Calculated properties

At the PBE0-D3(BJ)//ωB97X-D3(BJ) level, the gas-phase ion-pair formation e⁻ + ZrCp2Me2 → ZrCp2Me⁺ + CH3⁻ + e⁻ (remark: not checked against measurements) shows a 0 K thermochemical threshold energy of 8.29 eV. According to CCSD(T)//ωB97X-D3(BJ), the gas-phase electron-impact dissociative ionization GaH(OH) + e⁻ → H⁺ + Ga(OH) + 2e⁻ (remark: not checked against measurements) has a 0 K thermochemical threshold energy of 14.61 eV.